| compound | symmetry | theory | remark | alloy formation enthalpy from the Pmmn parent compounds HfNAt and HfNBr [meV atom⁻¹] |
|---|---|---|---|---|
| Hf$_{4}$N$_{4}$At$_{3}$Br | Fmm2 | LAK | doubtful: it includes the strain energy of another functional's geometry | -1.278 |